Calculated properties

GaInO4Zn (#10), pair made of a missing Zn atom and substitutional W on the In site, Ga and Zn ordered in rows, charge 0, spin 1/2, on the In site with 6 O at a mean 2.19 Å, about C1 symmetry, nucleus: In with 6 O at 2.16 to 2.21 Å, 3.48 Å from the atom with the most spin by HSE06 (remark: sensitive to the k-mesh) => ¹¹⁵In nuclear quadrupole coupling constant 161 MHz, η_EFG 0.42, ∫(ρ↑ − ρ↓) dV over the atom's Voronoi cell 0.004 electrons, integrated s spin density inside the atomic PAW sphere 0.004 electrons, p-projected spin magnetization within the atom's PAW sphere 0.001 electrons
cubic In2O3, substitutional P on the O site, charge +2, spin 1/2, about C1 symmetry, nucleus: In with 5 O at 2.09 to 2.22 Å and 1 P at 2.64 Å, 2.64 Å from the atom with the most spin by HSE06 (remark: this charge is never the stable one) => ¹¹⁵In nuclear quadrupole coupling constant 133 MHz, η_EFG 0.49, ∫(ρ↑ − ρ↓) dV over the atom's Voronoi cell 0.029 electrons, integrated s spin density inside the atomic PAW sphere 0.002 electrons, p-projected spin magnetization within the atom's PAW sphere 0.008 electrons, d-orbital spin population in the atom's PAW sphere 0.007 electrons